DFT results

When tetragonal Co2 Ni2 Pt1 (I4/mmm, #139) is calculated with r2SCAN, the cell length a is 2.599 Å, the c is 17.35 Å, the mass per unit volume is 12.19 g/cc, the ⟨dNN⟩ is 2.485 Å and the closest atom–atom distance is 2.453 Å.

We ran r2SCAN on a neutral As vacancy (site 2 of 2) in Al3As2Sb (P63mc) (48-atom cell) and found that its average outward displacement of the defect's nearest neighbors is -0.147 Å and its maximum host-atom displacement Δr_max is 0.414 Å.